Simulation summary

| formula | symmetry | case | functional | remark | result | experimental value |
|---|---|---|---|---|---|---|
| ScHfSn | - | slab cut parallel to the (100) plane, ~8 Å slab cut parallel to {110} of the tetragonal parent structure, with Ti occupying the outermost Sc sites | r2SCAN meta-GGA | - | magnetic moment 0.23 μB per atom | - |
| ordered Sn$_{0.25}$Si$_{0.25}$Ge$_{0.5}$ | Imm2 | - | r2SCAN meta-GGA | - | theoretical band gap 0.00 eV | - |
| Zn$_{8}$S$_{2}$TeSe$_{5}$ | Pm | - | evGW@r²SCAN | - | theoretical band gap 2.45 eV | - |
| Cu$_{2}$HfBr$_{6}$ | R-3 | neutral $\mathrm{V_{Cu}}$ center, simulation box of 36 atoms | r²SCAN+D3(BJ) | - | mean outward shift of the defect site's first shell of neighbours -0.071 Å; largest shift of a host atom 0.331 Å | - |
| Ba2SiS4 | P21/m | neutral Ba vacancy (8-fold site), 28-atom cell | AM05 | doubtful: the moment doesn't fit the electron count, so bands are partly filled on this k-mesh | net spin moment of the cell 1.332 μB; largest spin moment on one atom 0.171 μB | - |
| Li$_{2}$TlAsSeS$_{3}$ | Cm | - | SevenNet-0 (machine-learned potential) | doubtful: it relaxed to a cell whose proportions differ from the given one's by over 8% | shear modulus (Hill average) 7.51 GPa; Young's modulus (Hill average) 20.19 GPa; highest zone-centre vibration of the computed cell 335.2 cm⁻¹; energy of mixing from Li2TlAsS4 and Li2TlAsSe4 in the I-42m structure 1.333 meV/atom; Poisson's ratio (Hill average) 0.344; longitudinal speed of sound in a polycrystal 2.771 km/s | - |
| YAlC(110) | Cmcm | 13.0 Å thick film | rMS-RPBEl | doubtful: it includes the strain energy of another functional's geometry | surface energy 2.03 J/m² | - |
| zinc-blende AlAs | F-43m | (110) surface, 4.0 Å film | TPSS | - | electron affinity 3.64 eV | AlAs (F-43m): electron affinity 3.5 eV (300 K) |